Simulation summary

Crystal, Space group, System, Functional, Result
Al2BaO6Zr, "P4/mmm, tetragonal", -, SevenNet-0 (machine-learned potential), bulk modulus 200 GPa
N3Sc2Y, "P-3m1, trigonal", (10-10) plane strained biaxially by -2%, CHGNet 0.3.0 (machine-learned potential), V/N 12 Å^3/atom